Computed values

monoclinic hafnium(IV) oxide, C_O–C_O center, charge -1, spin 1/2, on the O site with 4 Hf at a mean 2.20 Å and the O site with 3 Hf at a mean 2.08 Å, about C1 symmetry, nucleus: Hf with 5 O at 2.03 to 2.21 Å and 2 C at 2.14 to 2.17 Å, 2.14 Å from the atom with the most spin
functional: r2SCAN on HSE06 geometries
remark: hardly checked against measurements for such a metal; the orbital term is left out, and may be large; the isotropic part lacks core polarization
Hf-177 isotropic HFCC: -8.40 MHz
dipolar ¹⁷⁷Hf hyperfine coupling constant T (A∥ = a_iso + 2T): 1.19 MHz

amorphous Al₂O₃ surface with an OH density of 7.2 nm⁻², bis(ethylbenzene)molybdenum adsorbed on a full inhibitor layer of acetic acid (bound by AcOH + OH* → C2H3O2* + H2O; 5.4 per nm²), less one molecule per cell,, supercell area of 1.11 nm²
functional: transition-state theory on r2SCAN+rVV10
remark: not checked against measurements; one patch of a glass that a learned potential made; the reference layer relaxed to a lower form; the slab has a lower form; with estimated vibrations
log10 of the rate constant for non-dissociative desorption in s⁻¹ at 150 °C: 12.0

otherwise H-covered GaN(0001), reaction GaCl3(g) + NH2* → NH(GaCl2)* + HCl(g) (exchange with a surface group; the two bonds swap partners) at a surface Ga atom, H on three top atoms in four, a neighbouring Ga bears H, 1.05 nm² cell
functional: transition-state theory on r2SCAN+rVV10
remark: not checked against measurements; the products lie above the transition state; the surface rearranged as it relaxed
base-10 logarithm of the rate constant (s⁻¹) at 700 °C, with the adsorbed state as the initial state: 4.9
base-10 logarithm of the rate constant (s⁻¹) at 900 °C, with the adsorbed state as the initial state: 6.3
base-10 logarithm of the rate constant (s⁻¹) at 1100 °C, with the adsorbed state as the initial state: 7.3

F segregated at the Σ5 (210)[001] symmetric tilt grain boundary in bcc Mo, one segregated atom for every 0.89 nm² of boundary
functional: RPBE
remark: only its sign in r2SCAN was checked against measurements
Rice-Wang change in cleavage work per impurity atom (negative when embrittling), impurity left in place on cleavage: -2.59 eV

the third transition state in the aqueous cleavage of the Si-N bond of Si(NH2)3-NHSi(OH)3 (a cluster model of silicon nitride) by HF, 3 further explicit waters, etchant at 1 mol/L, associative path; at this point: H transfer
functional: ωB97M-V/SMD//B3LYP-D4
Wiberg index of the scissile Si–N bond to the leaving group: 0.38
IAO atomic charge at the Si centre: 1.78 e
leaving N atom charge (IAO): -0.98 e

non-crystalline In-Zn oxide of metal composition In:Zn = 1:2, In atom (bonded to 5 O; 3.84 Å from the defect) at an O vacancy (charge 0; the missing O was bonded to 2 In and 3 Zn; nearest metals Zn at 2.0 Å, In at 2.0 Å, Zn at 2.1 Å, In at 2.2 Å and Zn at 2.5 Å)
functional: LAK on r2SCAN geometries
remark: such values missed their lab check, which had only other elements; a learned potential made the glass; it may ionize in a larger cell
QCC C_Q for In-115: -142 MHz

OH-terminated amorphous InGaZnO₄ (6.9 OH nm⁻²), Ga atom (in CH3Ga; bonded to C, and to 3 O of the surface) of the adsorbed product of the step O-H* + O-GaMe2* → (O)2GaMe* + CH4 (earlier: GaMe3 binds at O-H and loses Me as CH4), adsorbed at a surface density of 0.86 × 10¹⁴ per cm²
functional: r2SCAN ΔSCF on r2SCAN+rVV10 geometries
remark: not checked against measurements; one small patch, and a learned potential made the glass; the surface is metastable, as it has a lower form; the product may have lower forms
Ga 2p3/2 binding energy shift relative to Ga bonded to 3 C in gas-phase trimethylgallium: -1.08 eV
initial-state part of the Ga 2p3/2 shift (relative to Ga bonded to 3 C in gaseous GaMe3): -0.27 eV
final-state (screening) part of the Ga 2p3/2 shift (relative to Ga bonded to 3 C in gaseous GaMe3): -0.81 eV

silanol-terminated SiO₂ (α-cristobalite, (101) face) with 4.9 single ≡Si–OH sites per nm², C atom (in C3H8ClOSi; bonded to 3 H and C) of the adsorbed product of the step O-Si(nPr)Cl2* + H2O → O-Si(nPr)Cl(OH)* + HCl (earlier: Si(nPr)Cl3 binds at O-H and loses Cl as HCl), adsorbed at a surface density of 0.61 × 10¹⁴ per cm²
functional: r2SCAN ΔSCF on r2SCAN+rVV10 geometries
remark: not checked against measurements; the product may have lower forms
core-level C 1s binding-energy shift (relative to C bonded to 3 H and C in gaseous Si(nPr)Cl3): -0.83 eV
initial-state part of the C 1s shift (relative to C bonded to 3 H and C in gaseous Si(nPr)Cl3): -0.17 eV
final-state (screening) part of the C 1s shift (relative to C bonded to 3 H and C in gaseous Si(nPr)Cl3): -0.66 eV

4H-carborundum (P6₃mc, #186), Pdᵢ center, ground-state configuration along the migration path
functional: HSE06 hybrid DFT
remark: a rival form or path lies close; not checked against measurements
Ω_rel at q = 0: 19.5 Å³

Si dangling bond with three Si back-bonds near the SiO₂/Si₀.₇₅Ge₀.₂₅(001) interface, the Si₀.₇₅Ge₀.₂₅ strained to Si, 0.8 Å into the Si0.75Ge0.25 from interface 2, total charge +1, reaction: Si-H → bare Si + H in a nearby bond
functional: HSE06 hybrid DFT
remark: one path at one site in one model; this method missed its lab check
energy of the transition state relative to the neutral passivated site alone and a hole at the valence edge of Si0.75Ge0.25: 2.50 eV

outward diffusion of H at the Si-terminated TaSi2(10-12) surface, 1.0 H atoms/nm², from its most stable site up to 2.15 Å deep to that on the surface, no tunneling
functional: RPBE + harmonic transition-state theory on rescaled rev-vdW-DF2 geometries and vibrations
remark: not checked against measurements
log₁₀ k (T = 200 °C, k in s⁻¹): 12.2
log₁₀ k (T = 300 °C, k in s⁻¹): 12.4
log₁₀ k (T = 400 °C, k in s⁻¹): 12.5

non-crystalline Ga-Zn oxide of metal composition Ga:Zn = 5:1, O atom (neighbours Ga at 1.90 Å (which has 4 O), Ga at 1.90 Å (3 O), Ga at 2.01 Å (5 O); 2.61 Å from the defect) at an O vacancy (charge +1; the missing O was bonded to 1 Ga and 2 Zn; nearest metals Ga at 1.9 Å, Zn at 2.3 Å, Zn at 2.5 Å, Ga at 3.3 Å and Ga at 3.5 Å)
functional: HSE06 on r2SCAN geometries
remark: not checked against measurements; a learned potential made the glass; this form is never the stable one in HSE06
¹⁷O isotropic hyperfine coupling constant: -72.5 MHz
principal value of A(¹⁷O) with the smallest magnitude: -60.6 MHz
intermediate-magnitude principal value of the ¹⁷O hyperfine tensor: -61.0 MHz
¹⁷O hyperfine tensor eigenvalue of greatest magnitude: -95.9 MHz

clean Si(001)-(2×1), reaction In (adatom) + Si (top layer) → In (top layer) + Si (adatom) (incorporation of an adatom), surface supercell of 2.36 nm²
functional: r2SCAN+rVV10
remark: not checked against measurements; includes a change in the dimers' buckling and spins; includes a rearrangement of the surface
energy change on incorporation (negative if favorable): 0.50 eV

amorphous 2:1:2 indium-gallium-zinc oxide, In atom (bonded to 5 O at 2.11 to 2.38 Å), defect-free quenched configuration #4
functional: HSE06 on r2SCAN geometries
remark: such values missed their lab check, which had only other elements; a learned potential made the glass
QCC C_Q for In-115: -223 MHz

unsupported 5-cation-layer (111) slab cleaved from ferroelectric o-ZrO₂ (Pca21), polar axis ∥ c, biaxial strain ε = -1.5%, 1 × (OH⁻ on the +P face, H⁺ on the −P face) added per 44 Å² surface cell
functional: r2SCAN+rVV10
remark: not checked against measurements; sensitive to the arrangement of H
vacuum level step across the film (positive-polarization side minus negative-polarization side): 0.22 eV
IE shift vs. bare film (from bulk Ev, avg. of both faces): -0.63 eV

[Ga(NH₃)₅(H₂O)]³⁺ + NH₃ ⇌ [Ga(NH₃)₆]³⁺ + H₂O in water
functional: ωB97M-V/SMD//B3LYP-D4 with no outer waters
remark: this method missed its lab check; the method's mean absolute error on like measurements is 8.1 log units
log K for binding at 25 °C: 4.1
standard Gibbs free energy change for the reaction at 25 °C: -23.5 kJ mol⁻¹

aqueous reaction CH3C(O)OOH + H14Si9 (SMILES [SiH2]1[SiH]2[SiH2][SiH]3[SiH2][SiH]1[SiH2][SiH]3[SiH2]2) → CH3COOH + H14OSi9 (SMILES O1[SiH2][SiH]2[SiH2][SiH]3[SiH2][SiH]1[SiH]([SiH2]2)[SiH2]3), undissociated species, c = 1 mol/L, pure H2O as implicit solvent only
functional: ωB97M-V/C-PCM//B3LYP-D4
remark: checked against only a few measurements
free energy of reaction ΔGr (T = 25 °C): -475.2 kJ mol⁻¹

free pair of neutral sulfur and lead atoms, pair energy minus the sum of the isolated-atom energies, lowest state found
functional: scalar-relativistic PBE0
remark: not checked against measurements
energy relative to the separated atoms at R = 0.3 Å: 7713.8 eV
energy relative to the separated atoms at R = 0.35 Å: 5213.9 eV
energy relative to the separated atoms at R = 0.4 Å: 3634.6 eV
energy relative to the separated atoms at R = 0.45 Å: 2591.0 eV
energy relative to the separated atoms at R = 0.5 Å: 1891.6 eV
energy relative to the separated atoms at R = 0.6 Å: 1076.9 eV

first intermediate in the aqueous cleavage of the Si-Si bond of Si(OH)3-SiH3 (a cluster model of silicon) by NH2O⁻, 3 further explicit waters, etchant at 1 mol/L, associative path; at this point: adduct
functional: ωB97M-V/SMD//B3LYP-D4
WBI of the Si–Si bond to the leaving group: 0.84
IAO atomic charge at the Si centre: 1.53 e
leaving Si atom charge (IAO): 0.21 e

the gas-phase dissociation iPrCpH → C7H9 (SMILES C[CH]C1=CC=CC1) + CH3, parent molecule: 1-isopropylcyclopentadiene
functional: ωB97M-V//ωB97X-D3(BJ)
remark: not checked against measurements
BDE(0 K): 2.89 eV

SOCl2 adsorbed on bare Rh(111), coverage 1.01 per nm², reacted: split into SO (on Rh) and 2 × Cl (on Rh), 2 S-Cl bonds opened
functional: r2SCAN+rVV10
remark: this method missed its lab check; other products may be lower
reactive chemisorption energy, gas-phase reference (negative = exothermic): -6.22 eV

free pair of neutral neon and chromium atoms, pair energy minus the sum of the isolated-atom energies, lowest state found
functional: scalar-relativistic MP2
remark: not checked against measurements
energy relative to the separated atoms at R = 0.4 Å: 1013.2 eV
energy relative to the separated atoms at R = 0.45 Å: 712.4 eV
energy relative to the separated atoms at R = 0.5 Å: 509.3 eV
energy relative to the separated atoms at R = 0.6 Å: 277.2 eV
energy relative to the separated atoms at R = 0.7 Å: 164.7 eV
energy relative to the separated atoms at R = 0.8 Å: 105.8 eV

a 3-atom Ni cluster on monolayer MoS2, lowest form found, unreacted with the surface
functional: DFT (PBEsol)
remark: the same calculation in r2SCAN+rVV10 missed its lab check
Eb = [n E_adatom/slab − E_cluster/slab − (n − 1) E_slab]/n: 0.10 eV
energy required to detach a single atom from the cluster onto the bare surface as an isolated adatom: 0.23 eV
ΔE per atom relative to bulk metal: 1.32 eV
average binding energy per atom of the supported cluster, free-atom reference (positive = bound): 4.14 eV

O-deficient, Ga-doped monoclinic Hf₀.₅Zr₀.₅O₂ (P21/c), 12.5% of cation sites holding Ga and 3.12% of O sites empty for charge neutrality, epitaxially strained to the (111) plane of the polar phase at -2% biaxial strain, in its own lowest-energy orientation, single Hf₁₄Zr₁₄Ga₄O₆₂ SQS
functional: r2SCAN+rVV10
remark: the monoclinic phase is strongly distorted
ECN of O: 3.1
average bond distance of O to its bonded neighbors: 2.091 Å

gaseous Mo((CH3)3CN)2(N(CH3)2)2, 10 Pa in N₂ diluent (100 Pa)
functional: unimolecular rate theory on r2SCAN-D4//PBE0-D3(BJ)
remark: the same calculation in ωB97M-V missed its lab check on main-group rates
base-10 logarithm of the total one-step unimolecular dissociation rate in s⁻¹ at 100 °C: -11.9
base-10 logarithm of the total one-step unimolecular dissociation rate in s⁻¹ at 200 °C: -5.2
base-10 logarithm of the total one-step unimolecular dissociation rate in s⁻¹ at 300 °C: -1.6
base-10 logarithm of the total one-step unimolecular dissociation rate in s⁻¹ at 400 °C: 1.5
temperature giving a total first-order rate constant of 0.01 s⁻¹ for one-step unimolecular decomposition: 285 °C

reaction Ru(CH2CHCH2)(CH2CCH2)(cod)* → Ru(CH2CHCH2)(cod)* + CH2CCH2* on Ru(0001), cod: 1,5-cyclooctadiene
functional: RPBE//rev-vdW-DF2
remark: this method puts whole depositions too far uphill; a bond is so stretched that an adsorbate may be little more than its pieces
reaction energy relative to isolated adsorbed species, without coadsorbate interactions: -0.69 eV

the aqueous cleavage of the Si-N bond of Si(NH2)3-NHSiH3 (a cluster model of silicon nitride) by water, 3 further explicit waters, in pure water, associative path
functional: DLPNO-CCSD(T)/CBS//B3LYP-D4 plus ωB97M-V/SMD solvation
remark: this method missed its lab check; in ωB97M-V/SMD it lies below a neighboring minimum, so is no barrier from that side
G(TS3, H transfer) − G(isolated reactants) at 25 °C: 36.6 kJ mol⁻¹

amorphous WO₃ with an OH density of 4.1 nm⁻², as a model of native W oxide, reaction O-H* + Hf(NO3)4 → O-Hf(NO3)3* + HNO3, 10 Pa gas pressure, 1.46 nm² cell
functional: transition-state theory on ωB97M-V//r2SCAN+rVV10
remark: r2SCAN+rVV10 missed its lab check on sticking probabilities; a higher saddle may lie on the way; an upper limit; no saddle was found; one patch of a glass that a learned potential made; the path is probably at a poor site
log10 of the reaction probability per surface collision at 250 °C: 0.0

zinc-blende gallium monoarsenide, Alᵢ center
functional: r2SCAN with HSE06 band edges
remark: a lower state may be missing; an unsure finite-size correction
zero-phonon line for electron capture in charge state +3: 0.95 eV
E_rel (e⁻ capture at q = +3): 0.06 eV
emission linewidth at room temperature for electron capture by the +3 charge state: 0.13 eV

gas-phase dissociative electron attachment e⁻ + Zr(NHMe)(OMe)3 → Zr(NHMe)(OMe)2 + OCH3⁻
functional: PBE0-D3(BJ)//ωB97X-D3(BJ)
remark: not checked against measurements
thermodynamic threshold (T = 0 K): 3.25 eV

Hf₃AlN (Cmcm, #63), r²SCAN geometry, a < c < b setting
functional: r2SCAN + SOC + Boltzmann transport with a constant mean free path
remark: the same calculation in r2SCAN missed its lab check; so anisotropic that a polycrystal's value can lie far from the mean
apparent carrier concentration from the magnitude of the mean Hall coefficient at 295 K: 1.20 ×10²² cm⁻³
carrier Hall mobility normalised to a mean free path of 1 nm at 295 K: 3.27 cm2/V·s

aqueous cleavage of the Si-Si bond of SiF-Si under the dimer of a nine-atom cage cut from Si(100) and capped with H (a cluster model of silicon) by HF, plus 3 explicit H2O, etchant conc. 1 M, proceeding associatively
functional: LC-ωPBE-D3(BJ)/SMD//B3LYP-D4
remark: this method missed its lab check
Gibbs free energy of association of the separated reactants into the reactant complex at 25 °C: 31.6 kJ mol⁻¹
first transition-state free energy with respect to infinitely separated reactants (silicon–fluorine bond formation and hydrogen transfer, 25 °C): 57.7 kJ mol⁻¹
Gibbs free energy of the intermediate (adduct) relative to the separated reactants at 25 °C: 54.9 kJ mol⁻¹
Gibbs free energy of TS2 (Si–Si cleavage and H transfer) relative to the separated reactants at 25 °C: 100.4 kJ mol⁻¹
ΔG of the product complex vs. separated reactants (25 °C): -58.0 kJ mol⁻¹